DFT results

1. BaLaNO (space group R3m), neutral Ba-on-La antisite, 28-atom cell: DFT-LDA cell spin magnetic moment 0.923 μB, maximum site-projected spin moment 0.051 μB
2. Be2CuGaTe4 (space group I-42m), Pd substituting for Cu, 1 in 4: mBJ (remark: doubtful) cell spin magnetic moment 0.331 μB, maximum site-projected spin moment 0.137 μB
3. trigonal CoCs2S2F (space group P-3m1), neutral Co-on-S antisite defect, 24 atoms per supercell: GGA-PBEsol (remark: doubtful) cell spin magnetic moment 0.125 μB, maximum site-projected spin moment 0.057 μB
4. orthorhombic Zn3Mg4O7 (space group Imm2), N dopant on an O site (site 4 of 7), 2.86% N doping: r²SCAN cell spin magnetic moment 1 μB, maximum site-projected spin moment 0.435 μB
5. orthorhombic SnSr2O4 (space group Cmce), Ag dopant on a Sr site, 1/8 substitution: GGA-PBEsol cell spin magnetic moment 1 μB, maximum site-projected spin moment 0.306 μB
6. ilmenite-type MgGeO3 (space group R-3), Au dopant on a Ge site, 1/14 substitution: GGA-PBEsol cell spin magnetic moment 1 μB, maximum site-projected spin moment 0.355 μB
7. t-NbLaO4, Re dopant on a Nb site, 1/8 substitution: GGA-PBEsol cell spin magnetic moment 2 μB, maximum site-projected spin moment 0.870 μB
8. tetragonal In5AgS4Se4 (space group P-42m), Zn dopant on an In site (next to 2 S and 2 Se), 1/10 substitution: AM05 (remark: doubtful: a missing or small moment may come from starting with too little spin, or none) cell spin magnetic moment 0.000 μB, maximum site-projected spin moment 0.000 μB
9. triclinic NbSi7N8O4 (space group P1), well-separated dopants: AM05 cell spin magnetic moment 2 μB, maximum site-projected spin moment 0.736 μB
10. LiNbO3-type ZnSnO3 (space group R3c), Ag substituting for Sn, 1 in 8: r²SCAN cell spin magnetic moment 1 μB, maximum site-projected spin moment 0.394 μB
11. ZrP2O6F2, neutral F vacancy defect in a sheet, 33 atoms per supercell: WC cell spin magnetic moment 1 μB, maximum site-projected spin moment 0.268 μB
12. rhombohedral CdAt2 (space group R-3m), neutral At-on-Cd antisite defect (site 1 of 2), 24 atoms per supercell: mBJ (remark: doubtful: the moment doesn't fit the electron count, so bands are partly filled on this k-mesh) cell spin magnetic moment 1.444 μB, maximum site-projected spin moment 0.580 μB
13. rhombohedral Ba2PI (space group R-3m), neutral P-on-I antisite defect, 28 atoms per supercell: r²SCAN cell spin magnetic moment 2 μB
14. trigonal CaSrSi (space group P31m), Ga dopant on a Si site (next to 6 Ca and 3 Sr), 1/9 substitution: HSEsol cell spin magnetic moment 1 μB, maximum site-projected spin moment 0.046 μB
15. In2GaAlSb4 (space group P-4m2), neutral Sb-on-In antisite (site 3 of 3), 32-atom cell: DFT-LDA cell spin magnetic moment 0.001 μB, maximum site-projected spin moment 0.000 μB
16. RhSbS3, Ni dopant on a Rh site in a sheet, 1/8 substitution: r2SCAN+rVV10 (remark: doubtful: the moment doesn't fit the electron count, so bands are partly filled on this k-mesh) cell spin magnetic moment 1.509 μB, maximum site-projected spin moment 1.337 μB
17. TiGeO4 (space group Pmc21), neutral Ti vacancy, 24-atom cell: PBEsol+SOC cell spin magnetic moment 2 μB, maximum site-projected spin moment 0.569 μB, maximum absolute local orbital moment 0.006 μB
18. rhombohedral TlCsO2 (space group R-3m), neutral Tl vacancy defect, 28 atoms per supercell: GGA-PBEsol cell spin magnetic moment 3 μB, maximum site-projected spin moment 0.242 μB
19. trigonal Ba3Ga3Si2NbO14 (space group P321), Al dopant on a Si site, 1/4 substitution: mBEEF cell spin magnetic moment 1 μB, maximum site-projected spin moment 0.335 μB
20. PH4I (space group P4/nmm), Mo substituting for P, 1 in 8: DFT-LDA cell spin magnetic moment 1 μB, maximum site-projected spin moment 1.079 μB
21. tetragonal CuBS2 (space group I-42d), Ni dopant on a B site, 1/10 substitution: PBEsol+SOC (remark: doubtful: the moment doesn't fit the electron count, so bands are partly filled on this k-mesh) cell spin magnetic moment 2.546 μB, maximum site-projected spin moment 1.004 μB, maximum absolute local orbital moment 0.064 μB
22. wolframite-type WMgO4 (space group P2/c), Bi dopant on a W site, 1/8 substitution: r²SCAN cell spin magnetic moment 1 μB, maximum site-projected spin moment 0.325 μB
23. tetragonal Co8Nb2TaTi (space group P-4m2), Pb dopant on a Nb site, 1/4 substitution: GGA-PBEsol (remark: doubtful) cell spin magnetic moment 5.355 μB
24. MoSCl3 (space group P-1), As substituting for S, 1 in 8: rVV10 cell spin magnetic moment 7 μB, maximum site-projected spin moment 0.739 μB